{"compound": "ordered Co2Hf0.5Zr0.5Si2", "space_group": "Cmmm, No. 65", "system": "+1.5% biaxial strain parallel to (001)", "method": "PBEsol", "lattice constant a [Å]": 5.307, "lattice constant b [Å]": 9.696, "lattice constant c [Å]": 5.184, "density [g/cm³]": 7.692, "mean distance to the nearest neighbour [Å]": 2.355, "shortest distance from Co to its first shell of neighbours [Å]": 2.232}